reaction 2 Zn(C2H5)2(g) + MoO2I2(g) → Mo(s) + 2 Zn(C2H5)I(g) + C2H4(g) + 2 CO(g) + 3 H2(g) by RPBE//rev-vdW-DF2 (remark: this method missed its lab check, putting depositions too far uphill) → electronic contribution to the reaction energy 3.05 eV, Δ<sub>r</sub>G at 200 °C, p<sub>i</sub> = 1 bar for every gas -0.81 eV, Δ<sub>r</sub>G at 300 °C, p<sub>i</sub> = 1 bar for every gas -1.47 eV, Δ<sub>r</sub>G at 400 °C, p<sub>i</sub> = 1 bar for every gas -2.13 eV
reaction Ru(acac)3(g) + 3/2 Si2H6(g) → Ru(s) + 3 SiH3OC(CH3)(CHC(CH3)(O))(g), acac: acetylacetonate by r²SCAN+rVV10//rev-vdW-DF2 (remark: this method missed its lab check, putting depositions too far uphill) → electronic contribution to the reaction energy -1.61 eV, Δ<sub>r</sub>G at 200 °C, p<sub>i</sub> = 1 bar for every gas -2.06 eV, Δ<sub>r</sub>G at 300 °C, p<sub>i</sub> = 1 bar for every gas -2.16 eV, Δ<sub>r</sub>G at 400 °C, p<sub>i</sub> = 1 bar for every gas -2.26 eV